DFT results

Crystal & System & Theory & Remark & Result \\
\hline
(2×2) phase of fcc-site O on Ir(111) at 1/4 ML coverage & Si atom (in Cl3Si; bonded to 3 Cl, and to O of the surface) of reacted SiCl4 (split into Cl3Si (on Ir and O) and Cl (on Ir)), coverage 0.98 per nm² & RPBE ΔSCF on r2SCAN+rVV10 geometries & not checked against measurements; other products may be lower & core-level Si 2p3/2 binding-energy shift (relative to Si bonded to 4 Cl in gaseous SiCl4, after adding the adsorbate-free surface's work function) -2.42 eV \\
a-SiO$_2$ (4.1 OH/nm²) & Si atom (in a molecule with no bond to the surface; bonded to C and 3 Cl) of intact adsorbed Si(nPr)Cl3, coverage 0.69 per nm² & r2SCAN ΔSCF on r2SCAN+rVV10 geometries & not checked against measurements; one small patch, and a learned potential made the glass; the surface is metastable, as it has a lower form & core-level Si 2p3/2 binding-energy shift (relative to Si bonded to C and 3 Cl in gaseous Si(nPr)Cl3) -0.36 eV; initial-state part of the Si 2p3/2 shift (relative to Si bonded to C and 3 Cl in gaseous Si(nPr)Cl3) 0.29 eV; final-state (screening) part of the Si 2p3/2 shift (relative to Si bonded to C and 3 Cl in gaseous Si(nPr)Cl3) -0.65 eV \\
bare (100) face of MgO & Si atom (bonded to 3 H and N, and to O of the surface) of intact adsorbed trisilylamine, coverage 0.71 per nm² & PBEsol ΔSCF on r2SCAN+rVV10 geometries & not checked against measurements; at best metastable, as a reacted form is lower & core-level Si 2p3/2 binding-energy shift (relative to Si bonded to 3 H and N in gaseous SiH3(NSi2H6)) -1.64 eV \\
bare (110) face of RuAl & Si atom (bonded to 2 H, and to 2 Ru and 2 Al of the surface) of intact adsorbed SiH3, coverage 1.00 per nm² & RPBE ΔSCF on r2SCAN+rVV10 geometries & not checked against measurements; partly dissociated, with a bond stretched by over 18%; at best metastable, as a reacted form is lower & core-level Si 2p3/2 binding-energy shift (relative to Si bonded to 4 H in gaseous SiH4, after adding the adsorbate-free surface's work function) -3.03 eV \\
pristine ruthenium (0001) substrate & Si atom (in C6H18N3Si; bonded to 3 N, and to Ru of the surface) of reacted SiH(NMe2)3 (split into C6H18N3Si (on Ru) and H (on Ru)), coverage 0.99 per nm² & PBEsol ΔSCF on r2SCAN+rVV10 geometries & not checked against measurements; other products may be lower & core-level Si 2p3/2 binding-energy shift (relative to Si bonded to H and 3 N in gaseous SiH(NMe2)3, after adding the adsorbate-free surface's work function) -0.24 eV \\
hydroxylated α-Al$_2$O$_3$(0001) (15.3 bridging OH/nm²) & Si atom (in Cl3Si; bonded to 3 Cl, and to O of the surface) of the adsorbed product of the step O-H* + SiCl4 → O-SiCl3* + HCl, coverage 0.73 per nm² & HSE06 ΔSCF on r2SCAN+rVV10 geometries & not checked against measurements; the product may have lower forms & core-level Si 2p3/2 binding-energy shift (relative to Si bonded to 4 Cl in gaseous SiCl4) -2.45 eV \\
pristine rhodium (111) substrate & Si atom (in SiH; bonded to H, and to 3 Rh of the surface) of reacted SiH2I2 (split into SiH (on Rh), H (on Rh) and 2 × I (on Rh)), coverage 1.01 per nm² & r2SCAN ΔSCF on r2SCAN+rVV10 geometries & not checked against measurements; other products may be lower & core-level Si 2p3/2 binding-energy shift (relative to Si bonded to 2 H and 2 I in gaseous SiH2I2, after adding the adsorbate-free surface's work function) -3.85 eV; initial-state part of the Si 2p3/2 shift (relative to Si bonded to 2 H and 2 I in gaseous SiH2I2, after adding the adsorbate-free surface's work function) -0.79 eV; final-state (screening) part of the Si 2p3/2 shift (relative to Si bonded to 2 H and 2 I in gaseous SiH2I2, after adding the adsorbate-free surface's work function) -3.06 eV \\
pristine tungsten (110) substrate & Si atom (in SiH; bonded to H, and to 4 W of the surface) of reacted SiH2I2 (split into SiH2 (on W) and 2 × I (on W)), coverage 0.88 per nm² & PBEsol ΔSCF on r2SCAN+rVV10 geometries & not checked against measurements; other products may be lower & core-level Si 2p3/2 binding-energy shift (relative to Si bonded to 2 H and 2 I in gaseous SiH2I2, after adding the adsorbate-free surface's work function) -3.48 eV \\
clean ($\bar{1}$11) face of HfO$_2$ in the monoclinic phase & Si atom (in SiH3; bonded to 3 H, and to O of the surface) of reacted Si2H6 (split into SiH3 (on O) and SiH3 (on Hf)), coverage 0.76 per nm² & HSE06 ΔSCF on r2SCAN+rVV10 geometries & not checked against measurements; other products may be lower & core-level Si 2p3/2 binding-energy shift (relative to Si bonded to 3 H and Si in gaseous Si2H6) 0.41 eV \\
a-InGaZnO$_4$ (6.9 OH/nm²) & Si atom (in Cl3Si; bonded to 3 Cl, and to O of the surface) of reacted SiCl4 (split into Cl3Si (on O) and Cl (on Ga)), coverage 0.86 per nm² & PBEsol ΔSCF on r2SCAN+rVV10 geometries & not checked against measurements; one small patch, and a learned potential made the glass; the surface is metastable, as it has a lower form; other products may be lower & core-level Si 2p3/2 binding-energy shift (relative to Si bonded to 4 Cl in gaseous SiCl4) -1.94 eV \\
hydrogen-passivated Si(100)-2×1 surface with a single H on every dimer atom & Si atom (in C8H11O2Si; bonded to 2 O and C, and to Si of the surface) of the adsorbed product of the step Si-H* + SiPh(OMe)3 → Si-SiPh(OMe)2* + MeOH, coverage 0.85 per nm² & HSE06 ΔSCF on r2SCAN+rVV10 geometries & not checked against measurements; the product may have lower forms & core-level Si 2p3/2 binding-energy shift (relative to Si bonded to 3 O and C in gaseous SiPh(OMe)3) -1.55 eV \\
Mo(110) with one threefold-site O atom per two top-layer Mo atoms (2×1 periodicity) & Si atom (bonded to 3 C and Cl) of intact adsorbed SiMe3Cl, coverage 0.89 per nm² & r2SCAN ΔSCF on r2SCAN+rVV10 geometries & not checked against measurements; at best metastable, as a reacted form is lower & core-level Si 2p3/2 binding-energy shift (relative to Si bonded to 3 C and Cl in gaseous SiMe3Cl, after adding the adsorbate-free surface's work function) -0.40 eV; initial-state part of the Si 2p3/2 shift (relative to Si bonded to 3 C and Cl in gaseous SiMe3Cl, after adding the adsorbate-free surface's work function) 1.31 eV; final-state (screening) part of the Si 2p3/2 shift (relative to Si bonded to 3 C and Cl in gaseous SiMe3Cl, after adding the adsorbate-free surface's work function) -1.71 eV \\